Calculated properties

DFT (r2SCAN) run on amorphous In-Zn-O with In:Zn = 2:1, O atom (neighbours In at 2.13 Å (which has 4 O), In at 2.14 Å (5 O), In at 2.19 Å (6 O), In at 2.23 Å (6 O); 3.53 Å from the defect) at an O vacancy holding one H (charge 0; as H on metal; the missing O was bonded to 2 In and 1 Zn; nearest metals In at 2.1 Å, In at 2.2 Å, Zn at 2.8 Å, In at 3.5 Å and Zn at 3.7 Å) (remark: not checked against measurements; a learned potential made the glass; it may ionize in a larger cell; this form is never the stable one in HSE06) finished: ¹⁷O isotropic hyperfine coupling constant = -52.7 MHz, ¹⁷O HFC tensor principal value of least magnitude = -42.3 MHz, principal ¹⁷O hyperfine coupling constant of intermediate magnitude = -42.5 MHz, ¹⁷O hyperfine principal value (largest in magnitude) = -73.4 MHz
HSE06 on r²SCAN geometries run on amorphous In-Ga-Zn oxide (In:Ga:Zn = 3:2:1), O atom (neighbours Zn at 1.96 Å (which has 3 O), In at 2.12 Å (5 O), In at 2.25 Å (5 O), In at 2.26 Å (6 O); 2.36 Å from the defect) at an O vacancy holding one H (charge 0; as H on metal; the missing O was bonded to 1 In, 1 Ga and 2 Zn; nearest metals Zn at 1.9 Å, Ga at 1.9 Å, Zn at 2.4 Å, In at 2.4 Å and Ga at 2.6 Å) (remark: not checked against measurements; a learned potential made the glass; this form is never the stable one in HSE06) finished: ¹⁷O isotropic hyperfine coupling constant = -32.3 MHz, ¹⁷O HFC tensor principal value of least magnitude = -22.2 MHz, principal ¹⁷O hyperfine coupling constant of intermediate magnitude = -22.3 MHz, ¹⁷O hyperfine principal value (largest in magnitude) = -52.4 MHz
DFT (r2SCAN) run on amorphous Ga-Zn-O with Ga:Zn = 5:1, O atom (neighbours Ga at 1.83 Å (which has 4 O), Ga at 1.85 Å (3 O), Ga at 1.90 Å (5 O); 3.36 Å from the defect) at an O vacancy holding one H (charge 0; as H on metal; the missing O was bonded to 3 Ga; nearest metals Ga at 1.6 Å, Ga at 1.7 Å, Ga at 2.3 Å, Ga at 3.3 Å and Ga at 3.4 Å) (remark: not checked against measurements; a learned potential made the glass; this form is never the stable one in HSE06) finished: ¹⁷O isotropic hyperfine coupling constant = -64.7 MHz, ¹⁷O HFC tensor principal value of least magnitude = -53.7 MHz, principal ¹⁷O hyperfine coupling constant of intermediate magnitude = -54.0 MHz, ¹⁷O hyperfine principal value (largest in magnitude) = -86.4 MHz
LAK on r²SCAN geometries run on amorphous In-Zn oxide (In:Zn = 1:1), O atom (neighbours Zn at 1.95 Å (which has 2 O), Zn at 1.98 Å (4 O), In at 2.10 Å (4 O), In at 2.39 Å (6 O); 3.16 Å from the defect) at an O vacancy holding one H (charge 0; as H on metal; the missing O was bonded to 1 In and 2 Zn; nearest metals Zn at 1.8 Å, Zn at 1.9 Å, In at 2.7 Å, Zn at 3.2 Å and Zn at 3.7 Å) (remark: not checked against measurements; a learned potential made the glass; this form is never the stable one in HSE06) finished: ¹⁷O isotropic hyperfine coupling constant = -44.7 MHz, ¹⁷O HFC tensor principal value of least magnitude = -34.7 MHz, principal ¹⁷O hyperfine coupling constant of intermediate magnitude = -35.3 MHz, ¹⁷O hyperfine principal value (largest in magnitude) = -64.0 MHz
DFT (r2SCAN) run on amorphous In-Ga-Zn oxide (In:Ga:Zn = 10:1:1), O atom (neighbours In at 2.08 Å (which has 5 O), In at 2.19 Å (5 O), In at 2.22 Å (4 O), In at 2.43 Å (5 O); 3.19 Å from the defect) at an O vacancy (charge +1; the missing O was bonded to 2 In and 1 Ga; nearest metals In at 1.8 Å, In at 2.2 Å, Ga at 2.8 Å, In at 3.2 Å and In at 3.5 Å) (remark: not checked against measurements; a learned potential made the glass; it may ionize in a larger cell; this form is never the stable one in HSE06) finished: ¹⁷O isotropic hyperfine coupling constant = -58.1 MHz, ¹⁷O HFC tensor principal value of least magnitude = -43.1 MHz, principal ¹⁷O hyperfine coupling constant of intermediate magnitude = -43.3 MHz, ¹⁷O hyperfine principal value (largest in magnitude) = -87.9 MHz
HSE06 on r²SCAN geometries run on amorphous Ga-Zn-O with Ga:Zn = 2:1, O atom (neighbours Ga at 1.84 Å (which has 4 O), Ga at 1.91 Å (3 O), Zn at 1.98 Å (4 O); 2.77 Å from the defect) at an O vacancy holding one H (charge 0; as H on metal; the missing O was bonded to 2 Ga and 1 Zn; nearest metals Ga at 1.8 Å, Ga at 1.8 Å, Zn at 2.2 Å, Ga at 3.0 Å and Zn at 3.1 Å) (remark: not checked against measurements; a learned potential made the glass; this form is never the stable one in HSE06) finished: ¹⁷O isotropic hyperfine coupling constant = -76.0 MHz, ¹⁷O HFC tensor principal value of least magnitude = -65.3 MHz, principal ¹⁷O hyperfine coupling constant of intermediate magnitude = -65.6 MHz, ¹⁷O hyperfine principal value (largest in magnitude) = -97.1 MHz
LAK on r²SCAN geometries run on amorphous InGaZnO₄ quenched at 3 K/ps, O atom (neighbours Ga at 1.88 Å (which has 4 O), Ga at 1.92 Å (3 O), Ga at 1.96 Å (5 O); 5.45 Å from the defect) at an O vacancy holding one H (charge 0; as H on metal; the missing O was bonded to 1 In and 2 Ga; nearest metals Ga at 1.8 Å, Ga at 2.2 Å, In at 2.4 Å, In at 3.2 Å and In at 3.7 Å) (remark: not checked against measurements; a learned potential made the glass; it may ionize in a larger cell; this form is never the stable one in HSE06) finished: ¹⁷O isotropic hyperfine coupling constant = -94.0 MHz, ¹⁷O HFC tensor principal value of least magnitude = -84.0 MHz, principal ¹⁷O hyperfine coupling constant of intermediate magnitude = -84.0 MHz, ¹⁷O hyperfine principal value (largest in magnitude) = -116 MHz
DFT (r2SCAN) run on a-InGaZnO (In:Ga:Zn = 2:3:1), O atom (neighbours Ga at 1.95 Å (which has 5 O), In at 2.17 Å (4 O), In at 2.26 Å (5 O), In at 2.34 Å (6 O); 2.74 Å from the defect) at an O vacancy holding one H (charge 0; as H on metal; the missing O was bonded to 2 In and 2 Ga; nearest metals Ga at 2.0 Å, In at 2.1 Å, Ga at 2.2 Å, In at 2.2 Å and Zn at 3.4 Å) (remark: not checked against measurements; a learned potential made the glass; it may ionize in a larger cell; this form is never the stable one in HSE06) finished: ¹⁷O isotropic hyperfine coupling constant = -61.4 MHz, ¹⁷O HFC tensor principal value of least magnitude = -50.5 MHz, principal ¹⁷O hyperfine coupling constant of intermediate magnitude = -50.9 MHz, ¹⁷O hyperfine principal value (largest in magnitude) = -82.7 MHz